DFT-r2SCAN run on NaHSeO₄ [P2₁/c] finished: elastic constant (C46) = 1.7 GPa
DFT-r2SCAN run on Y3AlS6 [Cmc21] finished: hole mass (along c) = 0.65 m_e, hole mass (along a) = 5.5 m_e, hole mass (along b) = 31 m_e
DFT-r2SCAN run on Am₄Pd₃Cu [Pmm2] finished: electrons per atom (filled shells, Cu 3d) = 9.7, band centre from the Fermi level (filled shells, Cu 3d) = -3.10 eV
DFT-r2SCAN run on Y₂ScSe₃ [Immm] finished: mean Bader basin volume (Y) = 15.9 Å³, mean Bader basin volume (Sc) = 12.2 Å³, mean Bader basin volume (Se) = 30.9 Å³
GW (G₀W₀@r2SCAN) run on NbS₄ [C2/c] finished: computed band gap = 1.86 eV
DFT-r2SCAN run on Mg4AgIn3 [P4/mmm] finished: colour CIELAB (L*) = 94, colour CIELAB (a*) = 0.00, colour CIELAB (b*) = 5, colour CIELAB (C*) = 5
r2SCAN+rVV10 run on Rb2Sb3 [Fmmm] finished: mean Bader basin volume (Rb) = 31.2 Å³, mean Bader basin volume (Sb) = 48.3 Å³
r2SCAN shifted to the HSE06 gap run on YInTeO6 [P-31c] finished: onset of direct absorption at 1 per μm = 5.02 eV, computed onset above band gap = 0.29 eV, onset of direct absorption at 10 per μm = 5.84 eV, direct absorption at 589 nm = 0.00 per μm, efficiency of an ideal solar cell 0.5 μm thick by direct absorption = 0.0 %
DFT-r2SCAN run on Ti3CuC [Pm-3m] finished: reflectance (450 nm) = 46 %, reflectance (550 nm) = 58 %, reflectance (633 nm) = 50 %, reflectance (650 nm) = 47 %
DFT-r2SCAN run on Ca₂Pd₄SbAs₃ [P4̄m2] finished: quadrupole coupling size (Sb) = 225 MHz, highest NQR line (Sb) = 67.4 MHz
DFT-r2SCAN run on Ca2CmTaO6 [Pc] finished: electron density of states mass = 1.5 m_e, effective density of conduction states at 300 K = 4.7e+19 per cm³, distance to the next conduction band of its spin = 0.12 eV, distance to the conduction bottom of the other spin = 0.42 eV, hole mass = 17 m_e, hole density of states mass = 7.5 m_e
DFT-r2SCAN run on β″-MgAl₃ finished: volume = 17.3 Å³/atom
DFT-r2SCAN run on Y₃Pd₂Ge₃ [Cmcm] finished: formation energy = -1.03 eV/atom
r2SCAN+rVV10 run on Cs₂Ag₂TiS₄ [P4₂/mcm] finished: electrons per atom (filled shells, Cs 5p) = 6.0, band centre from the valence band top (filled shells, Cs 5p) = -8.46 eV, electrons per atom (filled shells, Ag 4d) = 9.7, band centre from the valence band top (filled shells, Ag 4d) = -3.65 eV, electrons per atom (filled shells, Ti 3d) = 2.8, band centre from the valence band top (filled shells, Ti 3d) = -2.61 eV
DFT-HSE06 run on FrNiP [P1̄] finished: computed band gap with spin-orbit coupling = 0.00 eV
DFT-r2SCAN run on Sc₂Ni₂Pd [P4/mbm] finished: shear modulus = 35.7 GPa, Young's modulus = 97.7 GPa, Poisson ratio = 0.37, density = 6.68 g/cm³, hydrostatic bulk modulus = 123 GPa, universal anisotropy index = 0.48